Calculated properties

VSbSe (C2/m) / r²SCAN+rVV10 / largest spin moment within a sphere: 1.48 μB
La4AsSe3 (Pm-3m) / r²SCAN+rVV10 / formation energy: -2.20 eV/atom
Al12RhMg16 (R3m) / DFT (r2SCAN) / resistivity times mean free path along worst axis: 22.6 ×10⁻¹⁶ Ω m²
SnNbTiHf (P4mm) / DFT (r2SCAN) (remark: metallic, and in good metals electrons carry most of the heat) / electronic thermal conductivity by Wiedemann Franz at 300 K: 21 W/(m K) / bulk over shear modulus: 2.33 / longitudinal sound speed: 4.62 km/s / transverse sound speed: 2.41 km/s / mean sound speed: 2.70 km/s / Debye temperature: 299 K / minimum lattice thermal conductivity: 0.73 W/(m K)
IrRuTi2 (Fm-3m) / DFT (r2SCAN) / formation energy: -0.87 eV/atom
U2Na2O5F2 (I4/mmm) / hybrid DFT (HSE06) / theoretical band gap: 3.85 eV
CaMn3(CO3)4 (R32) / r²SCAN+U / largest spin moment within a sphere: 4.25 μB
Al5Fe2La (Immm) / DFT (r2SCAN) / formation energy: -0.29 eV/atom